Simulation summary

Q: What does DFT-r2SCAN give for tetragonal Cu$_2$ZrCa (P4/mmm, #123)?
A: The Re(ε) at 633 nm is -1.3 and the ε$_2$ at 633 nm is 14.

Q: What does r²SCAN + SOC give for Ca3SbP (Pnma)?
A: The magnitude of the valence-band spin splitting is 0.00 meV, the valence-band linear Rashba/Dresselhaus spin-splitting coefficient is 0.00 eV Å, the conduction-band spin splitting Δ$_c$ is 0.00 meV and the k-linear conduction-band spin-splitting coefficient is 0.00 eV Å.

Task: estimate the DFT-r2SCAN result for tetragonal GaAgMg$_2$ (P4/mmm, #123).
Answer: average imaginary part of the interband relative permittivity (800–2500 nm) 47

Task: estimate the r²SCAN+rVV10 result for monoclinic NbCs$_3$Br$_7$ (Cm, #8).
Answer: Nb magnetic moment 0.70 μ_B

Task: estimate the r²SCAN+rVV10 result for monoclinic CsN$_2$F (C2/m, #12).
Answer: V$_{zz}$(F) 0.96 ×10²¹ V/m² and (V$_{xx}$ − V$_{yy}$)/V$_{zz}$ at the F site 0.27

Task: estimate the r²SCAN+rVV10 result for monoclinic TaMnS$_4$ (C2/m, #12).
Answer: worst-axis resistivity scaling figure of merit ρ$_0$ × λ 119 ×10⁻¹⁶ Ω m² and degree of transport spin polarisation 55 %

Task: estimate the DFT-r2SCAN result for hexagonal Co$_{12}$Ce$_2$P$_7$ (P$\bar{6}$, #174).
Answer: mean atomic volume 12.1 Å³/atom

Q: What does DFT-r2SCAN give for tetragonal PtTa$_2$Ti$_2$ (I4/mmm, #139)?
A: The worst-axis resistivity scaling figure of merit ρ$_0$ × λ is 18.9 ×10⁻¹⁶ Ω m².